First-principles data

## hydroxylated α-Al2O3(0001), with 15.3 bridging OH per nm², O atom (bonded to C and Zr; one of 4 alike) of intact adsorbed Zr(OMe)4, coverage 0.73 per nm²
PBEsol ΔSCF on r²SCAN+rVV10 geometries results
remark: not checked against measurements
core-level O 1s binding-energy shift (relative to O bonded to C and Zr in gaseous Zr(OMe)4): -1.92 eV

## 4H-SiC in P63mc, Be on Si's site next to interstitial H, in its lowest form at each charge
DFT-r2SCAN results
remark: not checked against measurements
relaxation volume in charge state 0: 2.7 Å³
formation energy sensitivity to equibiaxial tensile strain in the (001) plane for the defect with charge 0, ∂E_form/∂ε: 34 meV/%
lowest slope of formation energy vs. tensile strain among defect orientations, uniaxial stress along [100], charge 0: -34 meV/%
dE_f/dε for uniaxial stress ∥ [100] (ε > 0 in tension, q = 0, max. over orientations): 37 meV/%

## splitting of Al(CH3)2Cl* into co-products Al(CH3)Cl* and CH3* on the (100) face of rhodium
r²SCAN+rVV10//rev-vdW-DF2 results
remark: this method puts whole depositions too far uphill
ΔE_r (each adsorbed species calculated separately): -0.35 eV

## amorphous mixed oxide of indium, gallium and zinc in the atomic proportions 1:4:1, O atom (bonded to 2 In and 2 Ga; to 1 In and 2 Ga without the defect; 3.08 Å from the defect) at interstitial H (charge +1; as a hydroxyl; nearest metals Ga at 2.4 Å, In at 2.8 Å, Ga at 2.8 Å, Ga at 3.0 Å and In at 3.1 Å)
LAK on r²SCAN geometries results
remark: such values missed their lab check; a learned potential made the glass
nuclear quadrupole coupling constant C_Q of ¹⁷O: 2.23 MHz

## hydroxylated α-cristobalite SiO2(101) (single silanols, 4.9 OH/nm²), band of the symmetric Si-C stretch of CH3 bonded to Si (mixed with the symmetric Si-O stretch of O bonded to two Si; motion of the slab's own bonds; one mode per cell) at the reacting site after the step O-H* + SiMe3Cl → O-SiMe2Cl* + CH4, 1.6 nm² supercell
r²SCAN+rVV10 results
remark: the product may have lower forms; less sure, as it couples to atoms that were held
weight of the assigned motion in the band: 47 %

## gaseous SnCl4(NMe3), name: tetrachloro(trimethylamine)tin
binary-encounter-Bethe (BEB) theory on G0W0 levels//ωB97X-D3(BJ) results
remark: not checked against measurements
total electron ionization cross section at 12 eV: 0.469 Å²
total electron ionization cross section at 15 eV: 3.84 Å²
total electron ionization cross section at 20 eV: 10.5 Å²
total electron ionization cross section at 30 eV: 19.9 Å²
total electron ionization cross section at 50 eV: 27.2 Å²
total electron ionization cross section at 70 eV: 28.4 Å²

## amorphous mixed oxide of indium, gallium and zinc in the atomic proportions 3:1:1, nearest metal to an H on metal at interstitial H (charge -1)
HSE06 ΔSCF on r²SCAN geometries results
remark: not checked against measurements; a learned potential made the glass; without the cell's charged background, about 0.2 eV higher per unit of positive charge; some sites include a lasting rearrangement of the glass; most sites probably have a lower form
avg. ΔBE(Zn 2p) (11 Zn sites, vs. mean Zn BE of the defect-free film): 0.08 eV
Zn 2p BE shift vs. the defect-free film's Zn mean (lowest of 11 Zn sites): -0.21 eV
Zn 2p core-level binding energy shift relative to the Zn average in the defect-free film (maximum over 11 sites where the atom is Zn): 0.36 eV
ΔBE(Zn 2p) vs. the defect-free film's Zn mean, avg. of the 7 sites bonded to 3 O + 1 H: 0.02 eV
ΔBE(Zn 2p) vs. the defect-free film's Zn mean, avg. of the 4 sites bonded to 4 O + 1 H: 0.19 eV

## wurtzite BeO in P63mc, interstitial H, net spin 1 μB at charge 0 and 0 μB at charge -1
HISS + one-dimensional multiphonon theory with HSE06 coupling results
remark: one charge is never the lowest (negative U); such values missed their lab check badly, and real capture can be far faster
electron trapping cross-section at 300 K, direct multiphonon mechanism, trap charge 0 before capture: 1.7e-19 cm²

## free-standing wurtzite (P6_3mc) GaN(0001) slab with 6 cation layers, 2×2 lateral cell of 35 Å², positive face decorated with OH⁻ and negative face with H⁺, 2 per face per cell
r²SCAN on r²SCAN+rVV10 geometries results
remark: not checked against measurements; unsure, as the film's gap is nearly or fully closed in r2SCAN+rVV10; sensitive to the arrangement of H
difference in vacuum energy level, positively poled face minus negatively poled face: -3.06 eV

## HF2⁻ attack on a Ge(OH)3-OGe(OH)3 cluster representing GeO2 with Ge–O bond rupture in aqueous medium, with 1 more explicit water and 1 M etchant, adduct-forming associative path
LC-ωPBE-D3(BJ)/SMD//B3LYP-D4 results
remark: this method missed its lab check; the change with temperature is unreliable; with so few waters the barrier may be far off
log10 k (Eyring, per bond, k in s⁻¹, 80 °C, 1 M etchant): 7.1

## sandwich of non-crystalline SiO2 between molybdenum (110) slabs enriched in oxygen by 1.8 atoms per nm², Mo atom (bonded to 1 F at 2.14 Å, 1 O at 2.22 Å and 8 Mo at 2.65 to 3.17 Å; bonded to the added F; in the electrode's outer plane) at interstitial F (1.7 Å into the amorphous SiO2 from the electrode's outer plane) in a stack
r²SCAN ΔSCF results
remark: atoms' shifts narrowly missed their lab check; one small model of the interface; the stack has a lower, rebuilt form
Fermi-level-referenced Mo 3d5/2 binding energy (calibrated with one measured line): 228.25 eV
Mo 3d core-electron binding energy (CEBE) minus its mean inside the electrode without the defect: 0.18 eV

## the reaction CH3CH2CH3* → CH3CH2CH2* + H* on Ir(100)
r²SCAN+rVV10//rev-vdW-DF2 results
remark: the same calculation in rev-vdW-DF2 missed its lab check
activation energy (E_a) relative to the adsorbed reactant state: 0.30 eV
E_TS − E(gas-phase reactant): -0.28 eV

## aqueous oxidation of the Si-Si bond of SiH2(NH2)-SiH3 (a cluster model of silicon-rich nitride) by peracetic acid, explicit solvation by 3 extra waters, 1 molar etchant, oxidation in more than one elementary step
ωB97M-V/SMD//B3LYP-D4 results
remark: this method missed its lab check; no saddle was found, so a constrained structure stands in for it
electronic energy of TS1 (Si–O bond formation) relative to the isolated reactants: -33.8 kJ/mol

## clean InAs(111)B-2×2, reaction PH2C(CH3)3(g) → PHC(CH3)3* + H* (dissociative adsorption) at two atoms of one trimer (bare As and bare As), 1.92 nm² cell
transition-state theory on rev-vdW-DF2//r²SCAN+rVV10 results
remark: r2SCAN+rVV10 missed its lab check on barriers; a lower path may exist
log10 k (s⁻¹) for barrier crossing from the adsorbed state, 400 °C: 3.5
log10 k (s⁻¹) for barrier crossing from the adsorbed state, 550 °C: 5.2
log10 k (s⁻¹) for barrier crossing from the adsorbed state, 700 °C: 6.5

## nitrogen ingress at the (110) face of copper, 1.8 × 10¹⁴ N atoms/cm², migration from the most favorable site no deeper than 2.15 Å to the most favorable one 2.15–4.3 Å deep
BEEF-vdW + harmonic transition-state theory on rescaled rev-vdW-DF2 geometries and vibrations results
remark: the same calculation in rev-vdW-DF2 missed its lab check; a host atom moved far off its site; a whole plane shifted sideways, so it may depend on the slab's size
decimal logarithm of the rate constant k in reciprocal seconds at 200 °C: 1.9
decimal logarithm of the rate constant k in reciprocal seconds at 300 °C: 3.8
decimal logarithm of the rate constant k in reciprocal seconds at 400 °C: 5.1

## inward diffusion of C at the Al-terminated Al3Ti(110) surface, 1.4 C atoms/nm², from its most stable site on the surface to that up to 2.15 Å deep
RPBE + harmonic transition-state theory on rescaled rev-vdW-DF2 geometries and vibrations results
remark: not checked against measurements
decimal logarithm of the rate constant k in reciprocal seconds at 200 °C: 7.4
decimal logarithm of the rate constant k in reciprocal seconds at 300 °C: 8.4
decimal logarithm of the rate constant k in reciprocal seconds at 400 °C: 9.1